SG4 gives a neutral magnesium vacancy in tetragonal La2MgPd2 (No. 127) (30-atom simulation cell, with respect to the elemental phases) (remark: doubtful: it includes the strain energy of another functional's geometry) a formation energy of 1.6 eV.

HSE06 gives a neutral Ti-on-Zr antisite (site 2 of 2) in ZrTiN2 (P-3m1) (48-atom cell, from the pure elements) (remark: doubtful: it includes the strain energy of another functional's geometry) a formation energy of 0.3 eV.

r2SCAN predicts that a neutral Cr-on-Ni antisite (next to 12 Ni) in CrNi3 (P4/mmm) (36-atom cell, Cr-rich) (remark: doubtful) has a formation energy of -1.5 eV.

r2SCAN gives a neutral hafnium vacancy (site 2 of 2) in tetragonal Hf3MgPd12 (No. 123) (32-atom simulation cell, with respect to the elemental phases) a formation energy of 5.3 eV.

r²SCAN+D3(BJ) predicts that a neutral S-on-Hg antisite in Cd2HgS3 (P63mc) (36-atom cell, from the pure elements) has a formation energy of 2.0 eV.

PBEsol gives a neutral Yb vacancy in YbRu2Ge2 (I4/mmm) (25-atom cell, from the pure elements) a formation energy of 4.2 eV.

PET-MAD-S 1.6 (machine-learned potential) gives a neutral aluminum vacancy (site 1 of 3) in tetragonal Al4Au3SnY2 (No. 115) (40-atom simulation cell, with respect to the elemental phases) a formation energy of 2.0 eV.

HSE06 gives a neutral tellurium vacancy (site 3 of 5) in triclinic Ge4SeSn2Te5 (No. 1) (24-atom simulation cell, with respect to the elemental phases) (remark: doubtful: it includes the strain energy of another functional's geometry) a formation energy of 1.9 eV.